rutile MgF2, Zn_i defect; HSE; d_min(Zn–F), q = 0: 2.28 Å